Calculated properties

amorphous In-Ga-Zn oxide (In:Ga:Zn = 3:1:1), In atom (bonded to 5 O; 3.23 Å from the defect) at an O vacancy holding one H (charge -1; as H on metal; the missing O was bonded to 2 In and 1 Zn; nearest metals Ga at 1.1 Å, Zn at 1.8 Å, Zn at 2.0 Å, In at 3.3 Å and Zn at 3.4 Å)
functional: HSE06 on r²SCAN geometries
remark: such values missed their lab check, which had only other elements; a learned potential made the glass; it may ionize in a larger cell; metals trap two of the electrons, and in HSE06 such forms are almost never as stable as charge +1
C_Q (e²qQ/h) of ¹¹⁵In: 180 MHz

gas-phase fragmentation of the Cr(PF3)3⁻ anion to Cr(PF3)2⁻ and neutral PF3
functional: ωB97M-V//ωB97X-D3(BJ)
remark: not checked against measurements; a ground state's spin is unsure
0 K dissociation energy: 1.34 eV

aqueous conversion of [Cu(C2H7NO)(H2O)4]²⁺ (octahedral, doublet, ligand bound by 1 alcohol OH and 1 amine N, protonated at coordinated alcohol O) to [Cu(C2H7NO)(H2O)5]²⁺ (octahedral, doublet, ligand bound by 1 amine N, protonated at alcohol O), balanced by liquid water; ligand, in any protonation state: ethanolamine
functional: LC-ωPBE-D3(BJ)/SMD//B3LYP-D4 with no outer waters
remark: not checked against measurements
standard Gibbs free energy change at 25 °C: 25.6 kJ/mol

amorphous InGaZnO4 of low density (5.24 g/cm³), In atom (bonded to 5 O; 3.59 Å from the defect) at an O vacancy holding two H (charge 0; as two H on metals; the missing O was bonded to 2 In and 2 Zn; nearest metals Zn at 2.1 Å, In at 2.2 Å, Zn at 2.6 Å, In at 3.2 Å and Ga at 3.4 Å)
functional: r2SCAN meta-GGA
remark: not checked against measurements; a learned potential made the glass; includes a lasting rearrangement of the glass; with the core hole its sign may differ
In 1s BE shift (initial state only) vs. mean In BE of the defect-free film: -0.18 eV
In 1s binding energy shift without final-state effects, relative to the same atom in the absence of the defect: -0.03 eV

free-standing monolayer 1T-SnS2
functional: r²SCAN+rVV10
remark: such values missed their lab check
E_VBM vs. vacuum: -7.11 eV

bixbyite indium oxide, F interstitial complexed with substitutional F on the O site (F_{i}–F_{O}), spin-1/2 center with charge +1 and roughly C1 symmetry
functional: HSE06 hybrid DFT
total net spin on fluorine atoms: 0.03 electrons
total net spin on indium atoms: -0.03 electrons
total net spin on oxygen atoms: 1.00 electrons

Br atom elimination from SiHBr upon gas-phase electron capture to leave the SiH⁻ anion
functional: r²SCAN-D4//ωB97X-D3(BJ)
remark: not checked against measurements
0 K thermochemical limit for the reaction: 2.32 eV

copper (space group Fm-3m), substitutional Ag impurity (Ag_{Cu})
functional: r2SCAN meta-GGA
Ag Bader charge: -0.17 e
local magnetic moment on Ag: 0.0 Bohr magnetons
defect relaxation volume: 6.3 Å3
shortest Ag-Cu interatomic distance: 2.59 Å

the reaction CNH* → CN* + H* on W(110)
functional: harmonic transition-state theory on RPBE//rev-vdW-DF2
log10(k_f/s⁻¹) at 200 °C: 5.1
log10(k_f/s⁻¹) at 300 °C: 6.5
log10(k_f/s⁻¹) at 400 °C: 7.6
base-10 logarithm of the per-site reverse rate constant in s⁻¹ at 300 °C and unit coverages: -1.6

β-Si3N4(0001) surface with 6.0 OH groups and 6.0 NH groups per nm², etch step (*N)2(*NH)Si(OH) + HF(g) → (*N)2SiF(OH)···*NH2 (HF adding across the Si-N back bond (to *NH), with a neighbouring group of the surface as the proton's relay), computational cell spanning 1.50 nm² in the surface plane
functional: r²SCAN+rVV10
remark: one edge is a state of the slab's back; the surface is metastable, as it has a lower form
slab HOMO energy vs. vacuum before the reaction step: -6.62 eV
energy of the lowest unoccupied state of the initial slab, referenced to vacuum: -2.00 eV

substrate-free alpha-Al2O3 film (R-3c corundum) with (11-20) orientation and 6 layers of cations, indexed using lattice parameters 4.8, 4.8 and 13.0 Å, applied biaxial strain of +2%, nothing adsorbed
functional: one-shot HSE06 on r²SCAN+rVV10 orbitals and geometries
remark: not checked against measurements; the k-mesh can miss a band edge
two-surface average ionization energy (IE): 8.01 eV
electron affinity averaged over both surfaces: 3.06 eV
theoretical E_gap (counting any surface states): 4.95 eV

c-boron nitride, As interstitial (As_{i}), -1 charge state, 1 × 10²⁰ defects per cm³, excluding phonon scattering by free carriers
functional: HSE06 (partly with r²SCAN force constants) + T-matrix and Boltzmann transport
remark: the same calculation in r2SCAN missed its lab check on dopants that give free carriers; the defect's scattering is probably a little low; from a small supercell, whose images affect the defect strongly
average rate of phonon scattering by defects at 3 THz from bond-stiffness changes alone: 0.31 ns⁻¹
average rate of phonon scattering by defects at 4 THz from bond-stiffness changes alone: 1.1 ns⁻¹
average rate of phonon scattering by defects at 6 THz from bond-stiffness changes alone: 8.4 ns⁻¹
average rate of phonon scattering by defects at 8 THz from bond-stiffness changes alone: 97 ns⁻¹
average rate of phonon scattering by defects at 12 THz from bond-stiffness changes alone: 200 ns⁻¹
average rate of phonon scattering by defects at 16 THz from bond-stiffness changes alone: 170 ns⁻¹

C2* decomposition to 2 C* over NiSi(111) with mixed Ni–Si termination
functional: harmonic transition-state theory on rev-vdW-DF2
remark: this method missed its lab check on barriers; the surface itself rearranges
base-10 logarithm of the per-site reverse rate constant in s⁻¹ at 300 °C and unit coverages: -0.7

4H-silicon carbide (space group P63mc), substitutional Zr on the Si site (Zr_{Si}), neutral defect on a quasi-cubic Si site of the 4H lattice
functional: HSE06 hybrid DFT
remark: from a small supercell, whose images affect the defect strongly
minimum principal value of the onsite force-constant tensor Φ_ii of the zirconium atom: 22.5 eV/Å²
middle eigenvalue of the on-site force-constant matrix of Zr: 27.8 eV/Å²
largest eigenvalue of the on-site force-constant matrix of Zr: 27.8 eV/Å²

La on Si's site in a stack of amorphous SiO2 between Ru(0001) electrodes with 1.1 more O per nm², 8.6 Å from the electrode's outer plane at interface 1, in the amorphous SiO2, at a site bonded to 4 O, 10.5×10¹³ per cm²
functional: HSE06 hybrid DFT
remark: one site in one model; includes a false magnetism of the electrode
charge state of the defect when the electrode sets the Fermi level: -1 e
Bader electrons gained by the electrode from the defect: -0.57
d(La–O), shortest bond of the La atom: 2.22 Å
Bader charge on La: 2.25 e

elementary step *MoI → *Mo + *I on Mo(321)
functional: harmonic transition-state theory on r²SCAN+rVV10//rev-vdW-DF2
remark: the same calculation in rev-vdW-DF2 missed its lab check on barriers
log10(k_f/s⁻¹) at 200 °C: 9.9
log10(k_f/s⁻¹) at 300 °C: 10.3
log10(k_f/s⁻¹) at 400 °C: 10.6
base-10 logarithm of the per-site reverse rate constant in s⁻¹ at 300 °C and unit coverages: 11.0

GeS2 in the amorphous state, reaction Ge-S + HF → Ge-F + H-S of one molecule with one Ge-S bond, at one 2.14 Å bond picked for a low product, with the attacked Ge bonded to 3 S, and the leaving S to 2 Ge at an angle of 100° to the bond, in the product
functional: r²SCAN+rVV10
remark: a learned potential made the glass; the molecule splits at another bond first; the attacked bond doesn't fully break
Bader charge on Ge at the site of attack: 1.69 e
Bader charge on the leaving S atom: -0.35 e
Bader charge q of the F from the incoming molecule: -0.71 e
partial charge (Bader) on the transferred H: 0.08 e

zirconia (space group Pca21), C interstitial (C_{i}), atoms exchanged with reservoirs of the pure elements
functional: r²SCAN with HSE06 band edges
remark: a lower state may be missing; not checked against measurements
energy of defect formation with the Fermi level at the gap centre: 4.91 eV
favored charge state for the Fermi level at the gap center: 2 e

the aqueous cleavage of the Zr-N bond of Zr(OH)3-NHZr(OH)3 (a cluster model of the oxidised surface of a nitride of Zr) by H2O2 (keeping its O-O bond), 3 further explicit waters, etchant at 1 mol/L, a path on which the metal first binds the new group
functional: r²SCAN-D4/SMD//B3LYP-D4
remark: this method missed its lab check; no saddle was found, so a constrained structure stands in for it; includes the metal's uptake of water; the metal may hold too few waters; forms with a further bridge, which can be much lower, were left out
relative Gibbs energy of TS1 (Zr-O formation, 25 °C, separated reactants taken as zero): -106.6 kJ/mol
ΔG(TS4) vs. separated reactants (Zr–N cleavage, 25 °C): -114.7 kJ/mol

dried amorphous SiO2 substrate with exposed, strained silicon sites and 1.4 × 10¹⁴ free OH groups per cm², C atom (bonded to H and 2 C; one of 3 alike) of intact adsorbed pyridine, adsorbed at an areal density of 0.69/nm²
functional: r²SCAN on r²SCAN+rVV10 geometries
remark: one small patch, and a learned potential made the glass; the surface is metastable, as it has a lower form
Bader atomic charge q(C) in the electronic ground state: 0.04 e
max–min spread in initial-state C 1s chemical shifts among like atoms: 0.36 eV

gas-phase dissociative electron attachment e⁻ + B(SMe)3 → B(SMe)2 + SMe⁻
functional: ωB97M-V//ωB97X-D3(BJ)
remark: not checked against measurements
0 K thermochemical limit for the reaction: 2.47 eV

an isolated pair of neutral Al and Fe atoms, lowest electronic state found, relative to the separate atoms
functional: scalar-relativistic PBE0
remark: not checked against measurements
pair potential V(r) at r = 0.45 Å: 926.2 eV
pair potential V(r) at r = 0.5 Å: 682.7 eV
pair potential V(r) at r = 0.6 Å: 397.3 eV
pair potential V(r) at r = 0.7 Å: 245.9 eV
pair potential V(r) at r = 0.8 Å: 152.0 eV
pair potential V(r) at r = 0.9 Å: 92.04 eV

GaAs:Si (F-43m, N_Si = 6.9×10²⁰ cm⁻³, 3.12% of As sites), periodic charge-neutral doping, pristine r2SCAN lattice constants, SOC not included
functional: HSE06 on r²SCAN geometries
remark: this method missed its lab check
doping-induced increase in optical bandgap: 0.398 eV
optical effective mass of the valence-band holes: 0.398 mₑ
unscreened plasma frequency: 1.54 eV

model native oxide of Cu: Cu2O(100), bridging OH coverage 5.6 per nm², reaction O-[C3H9Si]* + HfCl4 → O-HfCl3* + [C3H9Si]Cl at a full inhibitor layer of (dimethylamino)trimethylsilane (bound by SiMe3(NMe2) + H* → SiC3H9* + C2H7N; 2.8 per nm²), lateral cell area 1.43 nm², under 10 Pa of gas
functional: transition-state theory on rev-vdW-DF2//r²SCAN+rVV10
remark: not checked against measurements; other bonds change too; with estimated vibrations
log10 of the net rate per site in s⁻¹ at 150 °C, ignoring competing reactions: -25.9
log10 of the net rate per site in s⁻¹ at 250 °C, ignoring competing reactions: -21.2
log10 of the net rate per site in s⁻¹ at 350 °C, ignoring competing reactions: -18.1